{"compound": "Al5PAsSb3", "space_group": "Imm2, orthorhombic", "method": "PBEsol", "remark": "doubtful", "static dielectric constant": 12.8}
{"compound": "Ag2HgGeS4", "space_group": "I-4, tetragonal", "method": "PBEsol", "lowest optical phonon at the zone centre (negative if imaginary) [cm⁻¹]": 22.40}